{"formula": "orthorhombic O3 Pd1 Sr2", "sg": "Immm, #71", "xc": "hybrid DFT (HSE06)", "calculated least direct gap [eV]": 2.31}
{"formula": "La2GaGe2", "sg": "C2/m", "xc": "r2SCAN+rVV10", "net magnetic moment [μB/atom]": 0.00}
{"formula": "tetragonal ordered MgTe0.5Se0.5", "sg": "P-4m2, #115", "xc": "DFT (r2SCAN)", "formation energy [eV/atom]": -1.24}
{"formula": "μ-Nb6Co7", "xc": "r2SCAN+rVV10", "bulk modulus [GPa]": 206}
{"formula": "MoFeSi", "sg": "Pnma", "xc": "DFT (r2SCAN)", "width of the hyperbolic range of photon energy [eV]": 0.00, "chroma C*": 3, "lightness L*": 77.6, "redness a*": 1, "yellowness b*": 3, "least plasma energy over polarisations [eV]": 1.29}
{"formula": "B20 RuGe", "xc": "DFT (r2SCAN)", "formation energy [eV/atom]": -0.25}
{"formula": "Li4MnSn2Se7", "sg": "Cc", "lab value": "density = 4.132 g/cm³ (monoclinic, single crystal, 100 K, calculated from X-ray cell)", "xc": "DFT (r2SCAN)", "density [g/cm³]": 4.04, "energy above competing phases [meV/atom]": -8, "cohesive energy [eV/atom]": 3.38}
{"formula": "tetragonal Al2 Ge1 Te1", "sg": "I-42d, #122", "xc": "Boltzmann equation in r2SCAN+rVV10", "share of the lattice thermal conductivity that is tunnelling between modes at 300 K by the Boltzmann equation in r2SCAN [%]": 0.65, "ratio of the best direction's lattice thermal conductivity to the worst's at 300 K by the Boltzmann equation in r2SCAN": 1.09, "lattice thermal conductivity in its worst direction at 300 K by the Boltzmann equation in r2SCAN [W/(m K)]": 21.50, "mean width of the phonons, as a share of their frequency, at 300 K by the Boltzmann equation in r2SCAN [%]": 0.72, "mean lattice thermal conductivity in r2SCAN with dispersion forces at 300 K [W/(m K)]": 22.8}
{"formula": "hexagonal Ni6 Ta1 Ti1", "sg": "P-6m2, #187", "xc": "DFT (r2SCAN)", "shear modulus [GPa]": 98, "Young's modulus [GPa]": 258}
{"formula": "orthorhombic Al6 Ni5", "sg": "Immm, #71", "xc": "anisotropic Eliashberg theory in r2SCAN", "superconducting temperature by anisotropic Eliashberg theory in r2SCAN, with any correction for spin-orbit coupling [K]": 0.0}
{"formula": "Sc3InN2", "sg": "P63/mmc", "xc": "isotropic Eliashberg theory in r2SCAN", "superconducting temperature by isotropic Eliashberg theory [K]": 0.0}
{"formula": "orthorhombic La4 O9 Zn3", "sg": "Pnma, #62", "xc": "r2SCAN0", "electronic permittivity": 4.05, "lowest optical vibration at Γ [cm⁻¹]": 28, "highest vibration at Γ, with the longitudinal shift [cm⁻¹]": 698}
{"formula": "MgCoO2", "sg": "P21/m", "xc": "hybrid DFT (HSE06)", "remark": "without scattering by spins", "lattice thermal conductivity along a at 300 K by the Boltzmann equation in HSE06 [W/(m K)]": 14.11, "lattice thermal conductivity along b at 300 K by the Boltzmann equation in HSE06 [W/(m K)]": 18.60, "lattice thermal conductivity along c at 300 K by the Boltzmann equation in HSE06 [W/(m K)]": 13.90, "mean lattice thermal conductivity with one isotope of each element at 300 K by the Boltzmann equation in HSE06 [W/(m K)]": 15.39, "lattice thermal conductivity in its best direction at 300 K by the Boltzmann equation in HSE06 [W/(m K)]": 18.60}
{"formula": "beta-NaFeO2-type lithium thiogallate", "lab value": "density = 2.94 g/cm³ (calculated X-ray density)", "xc": "DFT (r2SCAN)", "density [g/cm³]": 2.91, "energy above competing phases [meV/atom]": -103, "cohesive energy [eV/atom]": 3.77}
{"formula": "orthorhombic ordered ZnTe0.75S0.25", "sg": "Pmn2_1, #31", "xc": "HSEsol", "remark": "without LO-TO splitting", "highest zone-center phonon frequency [cm-1]": 301}
{"formula": "Ca2Fe7O11", "sg": "C2/m", "xc": "r2SCAN+U", "largest atomic moment [μB]": 3.88, "magnetisation [T]": 0.00, "lead of parallel spins over the best other order [meV per magnetic atom]": -89}
{"formula": "monoclinic rubidium tungstate", "sg": "C2/m, #12", "case": "(4 0 -1) surface", "xc": "r2SCAN+rVV10", "surface energy [J/m2]": 0.35}
{"formula": "monoclinic In1 S1 Sb1", "sg": "C2/m, #12", "xc": "r2SCAN+rVV10", "density [g/cm³]": 5.05, "energy above competing phases [meV/atom]": 57, "cohesive energy [eV/atom]": 3.27}
{"formula": "monoclinic Al1 Cd1 Cu1 Te3", "sg": "Cm, #8", "xc": "HSEsol, of the electrons alone, at long wavelengths", "birefringence": 0.054, "refractive index": 2.780}
{"formula": "Sc3TaN4", "sg": "Cmmm", "xc": "DFT (r2SCAN)", "spin polarisation of the current, negative for the minority spin [%]": 0.00, "lowest plasma frequency of any direction [eV]": 5.15, "highest plasma frequency of any direction [eV]": 5.81, "resistivity times mean free path [10⁻¹⁶ Ω m²]": 12.9, "resistivity times mean free path, along the best axis [10⁻¹⁶ Ω m²]": 12.1, "resistivity times mean free path, along the worst axis [10⁻¹⁶ Ω m²]": 14.5}
{"formula": "monoclinic Al1 Cd1 Cu1 S3", "sg": "Cm, #8", "xc": "hybrid DFT (HSE06)", "volume [Å³/atom]": 20.8}
{"formula": "orthorhombic As1 Mn3", "sg": "Cmcm, #63", "xc": "DFT (r2SCAN)", "density [g/cm³]": 6.51, "energy above competing phases [meV/atom]": -2, "cohesive energy [eV/atom]": 3.41, "states at Fermi level [per eV per atom]": 0.57}
{"formula": "η-Zr3V3N", "xc": "DFT (r2SCAN)", "formation energy [eV/atom]": -0.58}
{"formula": "Ca4TeSe3", "sg": "R3m", "xc": "DFT (r2SCAN)", "density [g/cm³]": 2.92, "energy above competing phases [meV/atom]": 312, "cohesive energy [eV/atom]": 4.19}